Computed values

A15 Zr3Sn (space group Pm-3n) by HSE06 hybrid DFT => theoretical band gap E_g 0.00 eV; vs measured: band gap = 0 eV (A15, a metal, no gap)
C3In5P (space group #186) by HSE06 hybrid DFT => theoretical band gap E_g 0.00 eV
MgNbPt2 (space group #123) by HSE06 hybrid DFT => theoretical band gap E_g 0.00 eV
Pb3HfTi2O9 (space group P4/mmm), at 1.5 GPa by r2SCAN meta-GGA => theoretical band gap E_g 1.98 eV